First-principles data

formula  symmetry  method  formation enthalpy [eV/atom]
BaCu2Bi2  P4/nmm  HSE06  -0.46